formula, space group, case, method, remark, CBM effective mass [m0]
ScCuF6, R-3m, -, MS-PBEl, -, 0.97
K2SrCdSb2, P-4m2, constrained to the Rb2SrCdSb2 lattice, GGA-PBEsol, -, 0.10
NaSrHgBi, F-43m, "(001) plane strained biaxially by -4.5%, remaining dimensions unchanged", mTASK, -, 0.21
C2H3N, Cmc21, at a pressure of 3 GPa, HSE06+D3, -, 0.97
SbCl5, P21/c, -, DFT-LDA, -, 0.58
CO2, P42/mnm, -, PBEsol+D3(BJ), -, 0.73
Li4Sr4As3P, Pm, -, HSE, -, 0.44
antifluorite Mg2C, -, (001)-plane biaxial strain: -0.75%, TASK, doubtful, 0.25
NaNbO3, Pm-3m, -, TASK, doubtful, 0.44
Ge6SSe3Te2, P3m1, (0001)-plane biaxial strain: +2%, HSE, -, 0.26
C6H14N2, P21/c, "(001) plane strained biaxially by +2.25%, remaining dimensions unchanged", r2SCAN+D3(BJ), -, 1.32
CsRbMgI4, Cmmm, -, TASK, -, 0.73
LaBiCu2O4, P-3m1, -, GGA-PBEsol, -, 0.85
BaZrTi2O7, C2, -, GGA-PBEsol, doubtful: two programs disagree under PBEsol, 2.18
Mg6GeO8, Fm-3m, (001)-plane biaxial strain: -0.8%, mTASK, -, 0.43
KMg4PAs2, P4/mmm, at 2 GPa, TASK, -, 0.35